crystal	space group	functional	result
YSc2Te4	No. 12	r2SCAN+rVV10	states at Fermi level with spin-orbit coupling 0.51 per eV per atom
La5SnSe4	No. 87	r2SCAN+rVV10	states at the Fermi level 0.47 per eV per atom
ZrTiZnN	No. 63	r2SCAN	states at the Fermi level per eV per atom of its element (Zr 4d) 0.94; states at the Fermi level per eV per atom of its element (Ti 3d) 0.77; states at the Fermi level per eV per atom of its element (Zn 3d) 0.023; states at the Fermi level per eV per atom of its element (N 2p) 0.055
KCo2RhCl8	R-3	r2SCAN+U+rVV10	net magnetic moment 0.5 μB/atom
Ag3RuF6	No. 14	r2SCAN	mean electron effective mass 0.55 m_e
(NH4)3Ta2(NH)3Cl7	No. 63	r2SCAN+rVV10	cohesive energy with spin-orbit coupling 3.76 eV/atom
C14H14CoN2O4	No. 2	r2SCAN+rVV10	energy above hull 165 meV/atom; cohesive energy 5.05 eV/atom; density 1.68 g/cm³
NbIr5Ga4	No. 123	r2SCAN	volume 14 Å³/atom